Formula  Symmetry  Theory  Remark  Result  experimental value
rhombohedral AuIr2Sc4  R-3m  HISS  -  volume 19.1 Å³/atom  -
zinc-blende cadmium sulphide  -  DFT-r2SCAN  -  lattice constant a 5.878 Å; density 4.725 g/cm³; mean distance to the nearest neighbour 2.545 Å; shortest distance from Cd to its first shell of neighbours 2.545 Å; longest distance from Cd to its first shell of neighbours 2.545 Å  a = 5.83 Å (zincblende, 300 K), density 4.82 g/cm³ (cubic)
tetragonal GaZn2Mo  P4/mmm  DFT-r2SCAN  without LO-TO splitting  highest zone-center phonon 247 cm-1  -
cubic ZnCoSb  F-43m  HISS  -  computed band gap 0.00 eV  -